DFT results

| compound | system | method | remark | lower end of the Ir–Ir bond-length range [angstrom] | Ir-Ir bond length (max) [angstrom] | Ir–C bond length to the adsorbate [angstrom] |
|---|---|---|---|---|---|---|
| Ir(111), with a quarter layer of O in fcc hollows (2×2) | surface Ir atom (bonded to 9 Ir, and to C of the adsorbate; 1.1 Å below the adsorbate-free surface's top heavy atom) beside the adsorbed product of the step RuCp2 → C10H9Ru* + H* (RuCp2 dissociates at a C-H bond of a ring), coverage 0.98 per nm² | r2SCAN+rVV10 | the product may have lower forms | 2.69 | 2.82 | 2.02 |